AgInGa in F-43m by r2SCAN → V/N 21.9 Å3/atom
monoclinic K$_{3}$MoO$_{7}$P in C2/m by r2SCAN → hole band mass in a direction inclined at 2° to [100] 11 m_e
SrAcGaS4 in P21/m by r2SCAN+rVV10 → average net Bader charge per Sr atom 1.59 e, average net Bader charge per Ga atom 1.25 e, average net Bader charge per Ac atom 2.09 e, average net Bader charge per S atom -1.23 e
tetragonal CMgTi$_{2}$Zr in P4/mmm by r2SCAN → N_4d(E$_{F}$) of Zr in states/(eV·Zr atom) 0.36, N_3d(E$_{F}$) of Ti in states/(eV·Ti atom) 0.62, N_2p(E$_{F}$) of C in states/(eV·C atom) 0.030
tetragonal AlMgPt$_{2}$Sr in I$\bar{4}$m2 by r2SCAN → N_4d(E$_{F}$) of Sr in states/(eV·Sr atom) 0.36, N_5d(E$_{F}$) of Pt in states/(eV·Pt atom) 0.20, N_3p(E$_{F}$) of Al in states/(eV·Al atom) 0.57
melilite-type Al$_{3}$GdO$_{7}$Sr in Cmm2 by r2SCAN → formation energy from the elements -3.42 eV per atom
monoclinic BrCl$_{2}$ScY in C2/m by r2SCAN+rVV10 → principal EFG component V$_{zz}$ at the Y site -2.62 ×10²¹ V/m², asymmetry parameter of the electric field gradient at Y 0.27, principal EFG component V$_{zz}$ at the Sc site -0.62 ×10²¹ V/m², asymmetry parameter of the electric field gradient at Sc 0.57, Sc quadrupolar coupling magnitude 3.29 MHz, frequency of the uppermost Sc NQR line 0.680 MHz
monoclinic AuGa$_{4}$Pd$_{2}$ in C2/m by r2SCAN → ⟨V$_{Bader}$⟩(Pd) 19.4 Å3, ⟨V$_{Bader}$⟩(Au) 22.7 Å3, ⟨V$_{Bader}$⟩(Ga) 14.8 Å3